According to r2SCAN+rVV10, MgSn2Ge3O6 (Pmm2) has a heat of formation of -1.4 eV per atom.
According to PBE, PbSi<sub>2</sub>N<sub>4</sub> (Cc) has a heat of formation of -0.1 eV per atom.
At the PBE level, Na<sub>3</sub>LiAl<sub>4</sub>O<sub>8</sub> (C2) shows a heat of formation of -2.6 eV per atom.
At the PBE level, Nb<sub>2</sub>CN (P4/mmm) (remark: doubtful: it includes the strain energy of another functional's geometry) shows a heat of formation of -0.8 eV per atom.
According to PBEsol, Al<sub>5</sub>PSb<sub>4</sub> (Imm2) has a heat of formation of -0.2 eV per atom.
At the LDA level, Hf<sub>2</sub>ZrSnO<sub>8</sub> (Pm) shows a heat of formation of -3.4 eV per atom.
At the r2SCAN level, Al<sub>2</sub>NP (R3m) (remark: doubtful: it includes the strain energy of another functional's geometry) shows a heat of formation of -0.8 eV per atom.
According to PBE, GaAl<sub>4</sub>N<sub>5</sub> (Imm2) (remark: doubtful: it includes the strain energy of another functional's geometry) has a heat of formation of -1.1 eV per atom.